DFT results

## α-cristobalite SiO2(101) with 4.9 Q³ silanols/nm², surface O atom (bonded to Si, and to Mo of the adsorbate; 0.4 Å below the adsorbate-free surface's top heavy atom) beside the adsorbed product of the step O-Mo(NtBu)2(NMe2)* → O-Mo(NtBu)(NMe2)(NH)* + Me2C=CH2 (earlier: Mo(NtBu)2(NMe2)2 binds at O-H and loses NMe2 as HNMe2), coverage 0.61 per nm²
r2SCAN+rVV10 results
remark: the product may have lower forms
bond length O-Si: 1.60 Å
bond length O-Mo (to the adsorbate): 1.91 Å